bare Mo(110) versus amorphous SiO2 with 4.1 OH per nm², initial uptake of MoCl5 after the inhibitor 3-hexyne (100 Pa; a layer with a one-molecule gap in each cell wherever it stays), precursor at 10 Pa by transition-state theory on r²SCAN+rVV10 (no better than guessing on published processes) (remark: this method missed its lab check on sticking probabilities; first steps on ideal surfaces, not a film's selectivity; one patch of a glass that a learned potential made; the slab has a lower form; this approach missed its lab check on selectivity; uptake on Mo(110) may be too high; uptake on SiO2 may be too low) -> log10 of the ratio of the uptake rate on Mo(110) to that on SiO2 at 250 °C 1.0, log10 of the ratio of the uptake rate on Mo(110) to that on SiO2 at 400 °C 1.8, log10 of the ratio of the uptake rate on Mo(110) to that on SiO2 at 550 °C 2.2